DFT results

Within ωB97M-V//r2SCAN+rVV10, the reaction SiH3* → SiH3(g) (desorption of a radical) at a surface C atom on otherwise H-saturated diamond(001)-2×1 slab (with an H-terminated C neighbour, 1.01 nm² supercell) (remark: not checked against measurements) is found to have an E_des of 3.94 eV.
The reaction Cl* → Cl(g) (desorption of a radical) at a surface As atom on otherwise clean AlAs(001)-c(4×4)β (a neighbouring As bears nothing, the dimer is the middle one of its block, 1.28 nm² cell) was studied in HSE06-D3(BJ)//r2SCAN+rVV10 (remark: not checked against measurements; includes a rearrangement of the surface; the surface rearranged as it relaxed), where its E_des equals 1.92 eV.